Calculations on rhombohedral potassium sodium nickel fluoride (KNaNi2F6) in R32, No. 155 with r2SCAN+rVV10 yield a largest local moment of 1.68 μ_B, a saturation magnetization of 0.00 T and an energy by which FM order is favored over the best competing order of -98 meV per magnetic atom.